Calculated properties

PET-OMat-S (machine-learned potential) predicts that YNi2GeP in I4mm (remark: without LO-TO splitting) has a highest-frequency Γ mode without LO–TO splitting of 323 cm-1.

N12 predicts that GaAl3N3As in P3m1 has a lowest zone-center optical phonon frequency (negative if imaginary) of 54.70 cm-1.

SevenNet-0 (machine-learned potential) predicts that InSnSb in P3m1 (ε_[0001] = +1.5%, uniaxial) has a volume of 31 Å³/atom.

PBE0 gives YCrF6 in R-3 ((0001) biaxial strain, ε = -3%) a volume of 16 Å³/atom.

DFT (PBEsol) gives Pd9CdIn2 in P-3m1 a volume of 16 Å³/atom.

r2SCAN+D3(BJ) predicts that AgAlGeSe2S2 in C2 (remark: doubtful: it includes the strain energy of another functional's geometry) has an alloy formation enthalpy from the I-4 parent compounds AgAlGeSe4 and AgAlGeS4 of 3.082 meV per atom.

optPBE-vdW predicts that LaIrCo2 in R-3m (constrained to the LaFeCo2 lattice) has an average DOS within approximately ±0.2 eV of the Fermi level of 1.136 states/eV per atom, a Fermi-surface average of vF of 2.090 10⁵ m/s, a spin polarisation in the vicinity of the Fermi level of -59.93 % and a largest single-site spin moment (m_max) of 0.795 μB.

DFT (r2SCAN) gives YNiB2 in Amm2 (ε_[100] = +2.25%, uniaxial) (remark: without LO-TO splitting) a highest-frequency Γ mode without LO–TO splitting of 1020 cm-1.